Simulation summary

## InAs (space group F-43m), in uniaxial strain normal to (100), lateral lattice held
r²SCAN results
interatomic distance of the most elongated In-As neighbor pair at 15% strain in tension: 2.784 angstrom
interatomic distance of the most elongated In-As neighbor pair at 18% strain in tension: 2.813 angstrom
interatomic distance of the most elongated In-As neighbor pair at 21% strain in tension: 2.843 angstrom
interatomic distance of the most elongated In-As neighbor pair at 24% strain in tension: 2.873 angstrom
interatomic distance of the most elongated In-As neighbor pair at 27% strain in tension: 2.903 angstrom
interatomic distance of the most elongated In-As neighbor pair at 30% strain in tension: 2.934 angstrom